Simulation summary

r2SCAN+rVV10 run on clean amorphous HfO2, reaction Ru(tmm)(CO)3 → Ru(tmm)(CO)2* + CO (Ru(tmm)(CO)3 = tricarbonyl(trimethylenemethane)ruthenium) at a full inhibitor layer of (dimethylamino)trimethylsilane (bound by SiMe3(NMe2) → SiC3H9* + C2H6N*; 0.8 per nm²), supercell area of 1.19 nm² (remark: not checked against measurements; one patch of a glass that a learned potential made) finished: TS energy relative to separated reactants = 0.61 eV, surface reaction barrier starting from the adsorbed state = 1.63 eV, increase in TS energy caused by the inhibitor, relative to the uninhibited surface, each at its best site = 0.46 eV, ΔE, separated reactants → adsorbed products = 0.11 eV, reaction energy between isolated reactants and isolated products = 0.42 eV
r2SCAN+rVV10 run on clean Cu(111) surface, reaction HfCp(NMe2)3 → C11H22HfN3* + H* (by C-H scission; HfCp(NMe2)3 = (cyclopentadienyl)tris(dimethylamido)hafnium) at a full inhibitor layer of butanoic acid (bound by nPrCOOH → C4H7O2* + ½ H2; 6.1 per nm²), less one molecule per cell,, supercell area of 1.48 nm² (remark: not checked against measurements; a higher saddle may lie on the way; an unconfirmed saddle; the inhibitors move aside, over an unknown barrier) finished: TS energy relative to separated reactants = 2.11 eV, surface reaction barrier starting from the adsorbed state = 2.72 eV, increase in TS energy caused by the inhibitor, relative to the uninhibited surface, each at its best site = 2.76 eV
optB88-vdW//r2SCAN+rVV10 run on clean TiN (100) facet, reaction Mo(CO)6 → Mo(CO)5* + CO* at a full inhibitor layer of trimethoxy(propyl)silane (bound by Si(nPr)(OMe)3 → SiC5H13O2* + CH3O*; 1.7 per nm²), supercell area of 1.78 nm² (remark: not checked against measurements; an unconfirmed saddle) finished: TS energy relative to separated reactants = 0.11 eV, surface reaction barrier starting from the adsorbed state = 0.81 eV, increase in TS energy caused by the inhibitor, relative to the uninhibited surface, each at its best site = 0.93 eV
optB88-vdW//r2SCAN+rVV10 run on hydroxylated (0001) face of hexagonal La2O3 at an areal OH density of 10.0 nm⁻², reaction [C6H6N]* + MoO2Cl2 → Cl* + [C6H6N]MoO2Cl at a full inhibitor layer of aniline (bound by aniline + OH* → C6H6N* + H2O; 3.3 per nm²), supercell area of 1.20 nm² (remark: not checked against measurements; from a constrained structure, not a true saddle; the constraint may raise the top; the slab has a lower form; the surface has many forms, and lower ones may exist) finished: TS energy relative to separated reactants = -0.36 eV, surface reaction barrier starting from the adsorbed state = 0.53 eV
r2SCAN+rVV10 run on wz-CoO(0001) with 5.7 bridging OH nm⁻², as a model of the native oxide on cobalt, reaction Ru(EtCp)2 → C14H17Ru* + H* (by C-H scission, and then H2O leaves to the gas; Ru(EtCp)2 = bis(ethylcyclopentadienyl)ruthenium) at a full inhibitor layer of (dimethylamino)trimethylsilane (bound by SiMe3(NMe2) + H* → SiC3H9* + C2H7N; 2.8 per nm²), supercell area of 1.40 nm² (remark: not checked against measurements; from a constrained structure, not a true saddle; the highest top is that of the by-product's leaving; the true top may be higher) finished: TS energy relative to separated reactants = 2.40 eV, surface reaction barrier starting from the adsorbed state = 3.00 eV, energy of an earlier top, at which the bonds change (relative to the separated reactants) = 1.87 eV
optB88-vdW//r2SCAN+rVV10 run on non-crystalline SiO2 with 4.1 surface OH groups per square nanometer, reaction [C7H5O2]* + Ru(EtCp)2 → EtCp* + [C7H5O2]Ru(EtCp) (Ru(EtCp)2 = bis(ethylcyclopentadienyl)ruthenium) at a full inhibitor layer of benzoic acid (bound by PhCOOH + OH* → C7H5O2* + H2O; 3.4 per nm²), supercell area of 1.45 nm² (remark: not checked against measurements; from a constrained structure, not a true saddle; one patch of a glass that a learned potential made; the slab has a lower form) finished: TS energy relative to separated reactants = 4.32 eV, surface reaction barrier starting from the adsorbed state = 5.42 eV
rev-vdW-DF2//r2SCAN+rVV10 run on clean Pt(111) surface, reaction Ru(tmm)(CO)3 → Ru(tmm)(CO)2* + CO* (Ru(tmm)(CO)3 = tricarbonyl(trimethylenemethane)ruthenium) at a full inhibitor layer of acetic acid (bound by AcOH → C2H3O2* + ½ H2; 7.2 per nm²), supercell area of 1.67 nm² (remark: not checked against measurements; from a constrained structure, not a true saddle; the inhibitors move aside, over an unknown barrier) finished: TS energy relative to separated reactants = 3.76 eV, surface reaction barrier starting from the adsorbed state = 4.04 eV, increase in TS energy caused by the inhibitor, relative to the uninhibited surface, each at its best site = 6.75 eV
optB88-vdW//r2SCAN+rVV10 run on O-precovered W(110) (θ = 0.5 ML, threefold hollows, 2×1 structure), reaction [C6H5N]H* + Ru(EtCp)2 → [C6H5N]Ru(EtCp)* + EtCpH (Ru(EtCp)2 = bis(ethylcyclopentadienyl)ruthenium) at a full inhibitor layer of aniline (bound by aniline → C6H6N* + ½ H2; 3.5 per nm²), supercell area of 1.70 nm² (remark: not checked against measurements; from a constrained structure, not a true saddle) finished: TS energy relative to separated reactants = 4.85 eV, surface reaction barrier starting from the adsorbed state = 5.51 eV
HSE06-D3(BJ)//r2SCAN+rVV10 run on amorphous MoO3 with 4.1 OH per nm² (a model of molybdenum's native oxide), reaction Hf(NMe2)4 → Hf(NMe2)3* + NMe2* (Hf(NMe2)4 = tetrakis(dimethylamido)hafnium) at a full inhibitor layer of pyridine (bound by pyridine → C5H4N* + H*; 2.0 per nm²), 1.46 nm² cell (remark: not checked against measurements; a surface atom is drawn up, over an unknown barrier; from a constrained structure, not a true saddle; its electronic state is in doubt; one patch of a glass that a learned potential made) finished: TS energy relative to separated reactants = -0.05 eV, surface reaction barrier starting from the adsorbed state = 0.99 eV, increase in TS energy caused by the inhibitor, relative to the uninhibited surface, each at its best site = 0.76 eV
HSE06-D3(BJ)//r2SCAN+rVV10 run on hydroxylated wurtzite ZnO(0001), with 5.6 bridging OH per nm², reaction HfCl4 → HfCl3* + Cl* at a full inhibitor layer of (dimethylamino)trimethylsilane (bound by SiMe3(NMe2) + H* → SiC3H9* + C2H7N; 2.8 per nm²), 1.44 nm² cell (remark: not checked against measurements; the polar slab has an unscreened field) finished: TS energy relative to separated reactants = 0.58 eV, surface reaction barrier starting from the adsorbed state = 1.01 eV
rev-vdW-DF2//r2SCAN+rVV10 run on bare Ru(0001), reaction HfCp2Me2 → C12H15Hf* + H* (by C-H scission; HfCp2Me2 = bis(cyclopentadienyl)dimethylhafnium) at a full inhibitor layer of aniline (bound by aniline → C6H6N* + ½ H2; 1.9 per nm²), 1.57 nm² cell (remark: not checked against measurements) finished: TS energy relative to separated reactants = -0.22 eV, surface reaction barrier starting from the adsorbed state = 0.50 eV, increase in TS energy caused by the inhibitor, relative to the uninhibited surface, each at its best site = 0.81 eV, ΔE, separated reactants → adsorbed products = -0.94 eV
r2SCAN+rVV10 run on clean Rh(111) surface, reaction MoCl5 → MoCl4* + Cl* at a full inhibitor layer of butanethiol (bound by BuSH → C4H9S* + ½ H2; 7.0 per nm²), supercell area of 0.99 nm² (remark: not checked against measurements; a structure isn't fully relaxed; a surface atom is drawn up, over an unknown barrier; from a constrained structure, not a true saddle; r2SCAN+rVV10's magnetism here may be an artefact) finished: TS energy relative to separated reactants = 3.43 eV, increase in TS energy caused by the inhibitor, relative to the uninhibited surface, each at its best site = 8.36 eV
ωB97M-V//r2SCAN+rVV10 run on clean amorphous Al2O3, reaction Ru(tmm)(CO)3 → Ru(tmm)(CO)2* + CO (Ru(tmm)(CO)3 = tricarbonyl(trimethylenemethane)ruthenium) at a full inhibitor layer of (dimethylamino)trimethylsilane (bound by SiMe3(NMe2) → SiC4H12N* + CH3*; 0.9 per nm²), supercell area of 1.11 nm² (remark: not checked against measurements; an unconfirmed saddle; one patch of a glass that a learned potential made) finished: TS energy relative to separated reactants = 0.48 eV, surface reaction barrier starting from the adsorbed state = 1.44 eV, increase in TS energy caused by the inhibitor, relative to the uninhibited surface, each at its best site = 0.64 eV
optB88-vdW//r2SCAN+rVV10 run on clean Mo(110) surface, reaction MoF6 → MoF4* + F* + F* at a full inhibitor layer of acetic acid (bound by AcOH → C2H3O* + O* + ½ H2; 3.9 per nm²), less one molecule per cell,, supercell area of 1.54 nm² (remark: not checked against measurements; from a constrained structure, not a true saddle; other bonds change too) finished: TS energy relative to separated reactants = -1.75 eV